elpasolite-type Rb₂NaAlF₆ was studied in PBE+D3(BJ), where its average electron effective mass equals 0.49 m_0. Within PBEsol+U, LaTiBiO6 in P312 is found to have an average electron effective mass of 0.58 m_0. Within DFT-LDA, Al1 As1 B1 N1 in P-6m2, No. 187 is found to have an average electron effective mass of 0.24 m_0. Mg1 O3 Zn2 in C2/m, No. 12 (-0.75% biaxial strain in the (001) plane) was studied in DFT (PBEsol), where its average electron effective mass equals 0.23 m_0. lithium metathioborate in R3m, No. 160 was studied in PBE+D3(BJ), where its average electron effective mass equals 0.46 m_0. silicon dioxide in P6₂22, No. 180 was studied in PBE+D3(BJ), where its average electron effective mass equals 0.52 m_0. As measured, SiO2 (amorphous) has an electron mass of 0.5 m_e (film, tunnelling effective mass, thermally grown thin oxide, Fowler-Nordheim tunnelling). Within DFT (PBEsol), Ag1 Na1 Nb2 O6 in R3, No. 146 (at 2 GPa) (remark: doubtful) is found to have an average electron effective mass of 0.88 m_0. Mg1 Se1 Te4 Zn4 in Imm2, No. 44 (-1.2% uniaxial strain along [001]) was studied in DFT (PBE), where its average electron effective mass equals 0.10 m_0. O9 Pb3 Sn1 Ti2 in P4/mmm, No. 123 was studied in DFT (PBEsol), where its average electron effective mass equals 0.68 m_0. Within GFN1-xTB (tight binding), ordered ZrS₁.₂₅Se₀.₇₅ in Pm, No. 6 (remark: doubtful: it relaxed to a cell whose proportions differ from the given one's by over 8%) is found to have an average electron effective mass of 1.88 m_0. Pb4 S1 Se2 Te1 in Cm, No. 8 (+0.75% biaxial strain in the (100) plane) was studied in DFT (PBEsol) (remark: doubtful: the gap is so narrow that the bands may be inverted), where its average electron effective mass equals 0.11 m_0. Within DFT (PBEsol), ordered Hf₀.₅Ti₀.₅O₂ in Pnc2, No. 30 (+2.4% biaxial strain in the (001) plane, other dimensions held) is found to have an average electron effective mass of 1.91 m_0. Within r2SCAN meta-GGA, zinc(II) oxide in F-43m, No. 216 (+3% biaxial strain in the (111) plane, other dimensions held) is found to have an average electron effective mass of 0.17 m_0. Measurements on unstrained ZnO (P63mc) find an electron mass of 0.28 m_e (density-of-states). Within DFT (PBEsol), BST 50/50 in Fm-3m, No. 225 (+1.5% biaxial strain in the (001) plane) is found to have an average electron effective mass of 0.57 m_0. Within r2SCAN+D3(BJ), ordered InSe₀.₂₅S₀.₇₅ in P-3m1, No. 164 (-1% biaxial strain in the (0001) plane) is found to have an average electron effective mass of 0.17 m_0. CaCl2 in P42/mnm (at 1.5 GPa) was studied in SCAN, where its average electron effective mass equals 0.84 m_0. Within PBEsol+D3(BJ), Mo1 Se2 Te2 W1 in P-6m2, No. 187 is found to have an average electron effective mass of 0.69 m_0. potassium fluoride in Fm-3m, No. 225 (at 7.5 GPa) was studied in DFT (PBEsol), where its average electron effective mass equals 0.52 m_0. Cd1 Mg3 S3 Te1 in P3m1, No. 156 (-1% biaxial strain in the (0001) plane) was studied in DFT (PBEsol), where its average electron effective mass equals 0.20 m_0. Within mBJ, HfSnSiGeO8 in I-4m2 is found to have an average electron effective mass of 0.49 m_0. tetragonal cuprous mercuric iodide (+2.4% uniaxial strain along [110]) was studied in DFT-LDA, where its average electron effective mass equals 0.12 m_0. Within PBE+D3(BJ), ordered MoS₀.₅Se₁.₅ in P-6m2, No. 187 (-1.5% biaxial strain in the (0001) plane, other dimensions held) is found to have an average electron effective mass of 0.59 m_0. Ba1 Hf2 O6 Sn1 in P4/mmm, No. 123 was studied in LAK, where its average electron effective mass equals 0.68 m_0. Within DFT (PBE), Al3 Ga1 O8 Zn2 in Cm, No. 8 (-3% uniaxial strain along [001]) is found to have an average electron effective mass of 0.30 m_0.